Simulation summary

r²SCAN (on a learned potential's structures, which DFT didn't relax again where its forces were small, with any size correction from that potential's own relaxations) gives CaCo2O4 (P2_1/m) (ion: Ca, by: vacancy, directions: 1) an activation energy for calcium vacancy hopping of 0.41 eV.
r²SCAN+rVV10 (on a learned potential's structures, which DFT didn't relax again where its forces were small, with any size correction from that potential's own relaxations) gives Ra2CaF6 (P-3) (ion: Ca, by: vacancy, directions: 1) an activation energy for calcium vacancy hopping of 0.52 eV.
r²SCAN (on a learned potential's structures, which DFT didn't relax again where its forces were small, with any size correction from that potential's own relaxations) predicts that CaHgO2 (R-3m) (ion: Ca, by: vacancy, directions: 1) has an activation energy for calcium vacancy hopping of 1.48 eV.
r²SCAN (on a learned potential's structures, which DFT didn't relax again where its forces were small, with any size correction from that potential's own relaxations) predicts that KBaCa2Sb2F (Cmcm) (ion: Ca, by: vacancy, directions: 1) has an activation energy for calcium vacancy hopping of 0.32 eV.
r²SCAN (on a learned potential's structures, which DFT didn't relax again where its forces were small, with any size correction from that potential's own relaxations) predicts that CaPtO3 (Cmcm) (ion: Ca, by: vacancy, directions: 1) has an activation energy for calcium vacancy hopping of 1.49 eV.